Formula & Case & Theory & Remark & NQCC C_Q for ¹⁷O [MHz] & Asymmetry parameter of the nuclear quadrupole interaction \\
\hline
low-density a-InGaZnO4 (ρ = 5.24 g/cm³) & O atom (bonded to 2 In and 1 Ga at 1.83 to 2.13 Å) (the higher in coupling of 2 such), non-defective cell, melt-quench realization 1 & r2SCAN & such values missed their lab check; a learned potential made the glass & 4.71 & 0.34 \\